DFT results

CdI2-type stannic selenide, (0001) plane strained biaxially by +2.4%, remaining dimensions unchanged
functional: revPBE+D3(BJ)
remark: without LO-TO splitting
highest phonon wavenumber at q = 0 (without LO–TO splitting): 234 cm⁻¹

Ru3Sb (Pm-3m)
functional: SevenNet-l3i5 (machine-learned potential)
remark: without LO-TO splitting
highest phonon wavenumber at q = 0 (without LO–TO splitting): 190 cm⁻¹

orthorhombic Na2 Nb1 O6 Ta1 (Pmm2)
functional: MACE-MPA-0 (machine-learned potential)
remark: without LO-TO splitting
highest phonon wavenumber at q = 0 (without LO–TO splitting): 880 cm⁻¹

BaGaBO3Cl2 (P63/m)
functional: SevenNet-l3i5+D3(BJ) (machine-learned potential)
remark: without LO-TO splitting
highest phonon wavenumber at q = 0 (without LO–TO splitting): 1158 cm⁻¹